Calculated properties

| compound | space group | theory | result |
|---|---|---|---|
| Ir3Ge2 | Pnma | r²SCAN | density 15.40 g/cm³; energy above competing phases 177 meV/atom; cohesive energy 5.92 eV/atom; states at Fermi level 0.47 per eV per atom |
| Y3C2 | P-3m1 | optB86b-vdW | density 4.71 g/cm³; energy above competing phases 10 meV/atom; states at Fermi level 0.45 per eV per atom |